{"formula": "F-terminated β-Ga2O3(010) (11.6 F/nm²)", "case": "ligand transfer F* + B(OCH3)3 → OCH3* + BF(OCH3)2, which hands OCH3 to a top Ga atom (originally bonded to 3 F and 2 O), 1.37 nm² cell", "xc": "r2SCAN+rVV10", "remark": "the surface is metastable, as it has a lower form", "d(O–Ga) of the new bond in the product [Å]": 1.87}